DFT results

crystal & space group & system & method & result \\
\hline
tetragonal Hf4NbC4 & I4/m, tetragonal & (310) surface & r²SCAN & specific surface energy 2.02 J/m2 \\
Ca5As3 & P63/mcm & - & r2SCAN+rVV10 & formation energy -1.33 eV atom⁻¹ \\